Computed values

Calculations on Ir at the Σ5 (310)[001] symmetric tilt grain boundary in bcc Mo (one solute atom per 0.78 nm²) with r²SCAN (remark: this method missed its lab check) yield an impurity segregation energy from substitutional solution in bulk molybdenum, energetically most favourable site (negative if bound) of -0.85 eV.